1. Mo(CH2CHCHCH2)2* → Mo(CH2CHCHCH2)* + CH2CHCHCH2* on Mo(110): rev-vdW-DF2 (remark: the barrier may be too low, as DFT didn't follow the whole path; the barrier may be far too high, as the path may not begin at the reactant's lowest pose) length of the breaking Mo-C bond in the transition state 3.44 Å, magnitude of the imaginary frequency at the transition state in the rigid-slab approximation 84 cm⁻¹, total net Bader charge of the adsorbed species in the TS geometry -2.17 e